| Compound | Case | Theory | Remark | Result |
|---|---|---|---|---|
| Al_P point defect in unsupported 1L black phosphorus | - | hybrid DFT (HSE06) | such sites, shapes and spins missed their lab check | spin magnetic moment per supercell, charge state 0 0.0 Bohr magnetons; d_min(Al–P) in charge state 0 2.33 Å; q_Bader(Al), charge state 0 2.00 e; spin magnetic moment per supercell, charge state -1 1 Bohr magnetons; d_min(Al–P) in charge state -1 2.37 Å; q_Bader(Al), charge state -1 1.68 e |
| w-AlN | substitutional Ag impurity at the Al site, charge 0, spin 1, about C1 symmetry, nucleus: Al with 4 N at 1.87 to 1.89 Å, 1.87 Å from the atom with the most spin, the lower in axial coupling's size of 2 such | r2SCAN on HSE06 geometries | the isotropic part lacks core polarization | ²⁷Al isotropic hyperfine coupling constant -9.09 MHz; ²⁷Al anisotropic hyperfine constant b (A∥ = a + 2b) 0.24 MHz |
| W adatom on freestanding 1L-WSe2 (2H, biaxial strain ε = +4%) | - | dielectric-dependent range-separated hybrid r2SCAN | - | charge state with the lowest formation energy at midgap EF 0.00 e; most positive stable charge state 1 e; lowest accessible stable charge state q 0.00 e |
| perovskite NaTaO3 | (111) film at -2% biaxial strain, space group P21/c, pseudocubic axes a ≤ b ≤ c, single domain at 0 K and fixed strain | r2SCAN+rVV10 with PBEsol's Born charges and ε∞ | this method missed its lab check; its force constants are noisier than usual; the soft mode is very sensitive to the pseudopotentials | average static dielectric constant 85.8; static dielectric constant εs normal to the film plane 104; static εr (E ∥ a) 76.9; static κ along the b axis 90.2; total (ionic + electronic) dielectric constant in the c direction 90.2 |